First-principles data

- BiCu3Se4 in R3m: DFT-HSE06 volume per atom 23 Å³/atom